DFT results

Formula  Space group  System  measured  Method  Result
rock-salt SrS  Fm-3m  -  smallest direct gap = 4.83 eV (NaCl structure, 2 K, at X)  HSEsol  calculated minimum direct band gap 3.745 eV
Ce2BiO2  I4/mmm  (101) surface, 7.6 Å film  -  MACE-MPA-0 (machine-learned potential)  specific surface energy 0.73 J m⁻²
Hf2ZrSnS8  C2/m  -  -  GGA-PBE  ΔE$_{mix}$ vs. Imma HfSnS$_{4}$ and Imma HfZrS$_{4}$ 17.27 meV atom⁻¹
In3PSb2  P3m1  (11-20) surface, 9.1 Å film  -  GGA-PBE  mean distance to the closest neighbouring atom 2.711 Å; slab thickness between the outermost nuclei 7.755 Å; shortest interatomic distance 2.548 Å
beta-N$_{4}$Si$_{3}$  -  (0001) face, 5.8 Å film  -  r²SCAN  IP 6.43 eV
CInNb$_{2}$ MAX phase  -  point defect B$_{\mathrm{C}}$, 1 in 8  -  PET-OMat-S (machine-learned potential)  energy of substitution 0.23 eV
rhombohedral AlGa$_{3}$O$_{6}$  R3  point defect Sn$_{\mathrm{Ga}}$ (site 2 of 3), 1 in 12  -  SevenNet-0 (machine-learned potential)  energy of substitution 1.68 eV
rhombohedral Ag$_{4}$Al  R$\bar{3}$m  point defect In$_{\mathrm{Ag}}$ (next to 9 Ag and 3 Al), 25% In  -  GGA-PBEsol  DOS within ~0.4 eV of E$_{F}$ 0.293 states/eV per atom
GdAgS2  R3m  (11-20) surface, 6.6 Å film  -  GGA-PBE  highest spin magnetic moment among all atomic sites 6.786 Bohr magnetons
MoS$_{6}$W$_{2}$  -  point defect V$_{\mathrm{S}}^{×}$ (next to 2 Mo and 1 W) in a sheet, 27-atom cell, from the pure elements  -  r²SCAN  formation energy 3.07 eV
rhombohedral CdMg$_{2}$O$_{4}$Zn  R3m  (11$\bar{2}$0) face, 6.2 Å film  -  PBE+D3(BJ)  electron affinity (EA) 3.87 eV
GaAlN2  P3m1  (11-20) surface, 7.9 Å film  -  HSE06@PBE  calculated E$_{gap}$ 3.42 eV